DFT results

ZnInAsSe [Pmn21], temperature: 300, grain: 20; HSE06 hybrid DFT; maximum directional lattice thermal conductivity κ_lat at T = 300 K (BTE with HSE06 force constants) 10.45 W/m·K; isotropic average of κ_l at 300 K in the absence of isotopic disorder (HSE06 Boltzmann transport calculation) 10.33 W/m·K; HSE06-BTE ratio of four-phonon to total scattering for heat-conducting modes at T = 300 K 11.9 %; Λ_50 at 300 K (phonon BTE, HSE06) 159.1 nm; 300 K lattice thermal conductivity (LTC) along a from the Peierls–Boltzmann equation using HSE06 10.45 W/m·K; κ_ph,b (300 K, HSE06 BTE) 10.34 W/m·K
IrSbTe [P213]; HSE06 hybrid DFT; maximum directional lattice thermal conductivity κ_lat at T = 300 K (BTE with HSE06 force constants) 22.44 W/m·K
B20 GeRu [P213, cubic], temperature: 300; HSE06 hybrid DFT; maximum directional lattice thermal conductivity κ_lat at T = 300 K (BTE with HSE06 force constants) 11.69 W/m·K; isotropic average of κ_l at 300 K in the absence of isotopic disorder (HSE06 Boltzmann transport calculation) 12.41 W/m·K; HSE06-BTE ratio of four-phonon to total scattering for heat-conducting modes at T = 300 K 3.0 %; Λ_50 at 300 K (phonon BTE, HSE06) 40.7 nm; 300 K lattice thermal conductivity (LTC) along a from the Peierls–Boltzmann equation using HSE06 11.69 W/m·K; κ_ph,b (300 K, HSE06 BTE) 11.69 W/m·K
Hf2MgO5 [Cmcm, orthorhombic]; HSE06 hybrid DFT; maximum directional lattice thermal conductivity κ_lat at T = 300 K (BTE with HSE06 force constants) 12.18 W/m·K